| Formula | Symmetry | Case | Method | Remark | Result |
|---|---|---|---|---|---|
| cubic Sc2RuIr | Fm-3m | - | HSE06 | - | density of states within about 0.2 eV of the Fermi level 0.379 states/eV per atom; mean Fermi velocity 8.987 10⁵ m/s |
| tetragonal Sc5SiTe4(1 0 0) surface | I4/m | 4.5 Å film | PBEsol | - | density of states within about 0.2 eV of the Fermi level 0.800 states/eV per atom |
| trigonal MnSbTe | P3m1 | 2D sheet, 2 layers | r2SCAN+rVV10 | - | density of states within about 0.2 eV of the Fermi level 0.424 states/eV per atom; spin polarisation near the Fermi level -0.17 %; largest spin moment on one atom 3.427 μB |
| monoclinic Mn2Fe3Pd | C2/m | - | r2SCAN | - | density of states within about 0.2 eV of the Fermi level 0.870 states/eV per atom; spin polarisation near the Fermi level -40.64 %; largest spin moment on one atom 3.200 μB |
| La2Ni2Ga | C2/c | (010) surface, 8.2 Å film | HSEsol | - | density of states within about 0.2 eV of the Fermi level 0.556 states/eV per atom |
| monoclinic WPt2Ni2(0 0 1) surface | C2/m | 8.6 Å film | optB88-vdW | - | density of states within about 0.2 eV of the Fermi level 1.149 states/eV per atom |
| TiMo2Ga2 | P4/mbm | (100) surface, 10.0 Å film | LDA | - | density of states within about 0.2 eV of the Fermi level 0.786 states/eV per atom |
| Ag4Cu | C2/m | (001) surface, 11.4 Å film | BEEF-vdW | - | density of states within about 0.2 eV of the Fermi level 0.299 states/eV per atom |
| tetragonal Ca2Zn3(1 0 0) surface | P4/mbm | 7.0 Å film | PBEsol | doubtful | density of states within about 0.2 eV of the Fermi level 0.709 states/eV per atom |
| orthorhombic YCo2AlC | Cmcm | - | HSE12s | - | density of states within about 0.2 eV of the Fermi level 0.346 states/eV per atom |
| tetragonal MgSc4Al5(1 1 0) surface | P4/mmm | 6.7 Å film | HSE06 | - | density of states within about 0.2 eV of the Fermi level 0.522 states/eV per atom |
| Cr2Rh2C | - | (10-11) thin film, about 9 Å thick (on the ordered crystal's own axes) | PBEsol | - | density of states within about 0.2 eV of the Fermi level 1.004 states/eV per atom; spin polarisation near the Fermi level 9.25 %; largest spin moment on one atom 1.200 μB |
| Mg2ZnSi | Amm2 | (010) surface, 11.7 Å film | r2SCAN | - | density of states within about 0.2 eV of the Fermi level 0.333 states/eV per atom |
| tetragonal ordered InAs0.5Sb0.5(1 0 1) surface | P4/nmm | 8.5 Å film | r2SCAN+D3(BJ) | - | density of states within about 0.2 eV of the Fermi level 0.346 states/eV per atom |
| tetragonal Ti3CuZn2(1 1 0) surface | P4/mmm | 7.8 Å film | HSE03 | - | density of states within about 0.2 eV of the Fermi level 1.022 states/eV per atom |
| RhZn | Pm-3m | - | v2-sregTM | - | density of states within about 0.2 eV of the Fermi level 0.624 states/eV per atom; mean Fermi velocity 5.642 10⁵ m/s |